Crystal & Symmetry & System & Method & Remark & Result \\
\hline
Al5Cu4Fe2In3 & C2, No. 5 & - & GGA-PBEsol & - & density of electronic states g(E) within roughly 0.4 eV on either side of the Fermi level 0.544 states/eV per atom; spin polarization around the Fermi energy -17.96 %; largest atomic spin magnetic moment 0.383 μB; mixing enthalpy with respect to I4/mmm FeCu2Al4 and I4/mmm FeCu2In4 50.49 meV per atom \\
Au4LaMgZn2 & R-3m, No. 166 & substitutional Mn impurity at the Mg site, substitution level 1/4 & HSEsol & - & density of electronic states g(E) within roughly 0.4 eV on either side of the Fermi level 0.369 states/eV per atom; spin polarization around the Fermi energy -1.75 %; total spin moment per cell 4.367 μB; largest atomic spin magnetic moment 4.442 μB \\
AuMoV2 & P4/mmm, No. 123 & - & WC & - & density of electronic states g(E) within roughly 0.4 eV on either side of the Fermi level 1.086 states/eV per atom \\
Au14InZn & P4/mmm, No. 123 & neutral In self-interstitial, periodic cell with 32 atoms & vdW-DF-C09 & - & density of electronic states g(E) within roughly 0.4 eV on either side of the Fermi level 0.284 states/eV per atom \\
Al8MoNiTaTi & P3m1, No. 156 & - & HSE & - & density of electronic states g(E) within roughly 0.4 eV on either side of the Fermi level 0.253 states/eV per atom \\
GeNi5Si & P4/mmm, No. 123 & substitutional In impurity at the Ge site, substitution level 1/4 & r²SCAN & - & density of electronic states g(E) within roughly 0.4 eV on either side of the Fermi level 0.591 states/eV per atom \\
Rb2LiVF6 & Fm-3m & Ni substituting for V, 1 in 4 & r²SCAN & doubtful: the average over energy may be far from the value at the Fermi level itself, and can even change the other way & density of electronic states g(E) within roughly 0.4 eV on either side of the Fermi level 0.234 states/eV per atom \\
hexagonal B2V & - & substitutional Ni impurity at the vanadium site, substitution level 1/8 & r²SCAN & - & density of electronic states g(E) within roughly 0.4 eV on either side of the Fermi level 0.373 states/eV per atom \\
rocksalt NZr & Fm-3m, No. 225 & substitutional Ce impurity at the Zr site, substitution level 1/16 & LDA & - & density of electronic states g(E) within roughly 0.4 eV on either side of the Fermi level 0.378 states/eV per atom \\
Sc5Si6 & P2/m, No. 10 & substitutional Ti impurity at the Sc site (site 2 of 3), substitution level 1/20 & GGA-PBEsol & - & density of electronic states g(E) within roughly 0.4 eV on either side of the Fermi level 0.444 states/eV per atom \\
Ag3In3Zn & P6_3/mmc, No. 194 & - & LDA & - & density of electronic states g(E) within roughly 0.4 eV on either side of the Fermi level 0.322 states/eV per atom \\
ordered V7W0.5Mo0.5 & Cmmm, No. 65 & neutral W-on-vanadium antisite defect (site 2 of 6), periodic cell with 32 atoms & GGA-PBEsol & - & density of electronic states g(E) within roughly 0.4 eV on either side of the Fermi level 1.394 states/eV per atom \\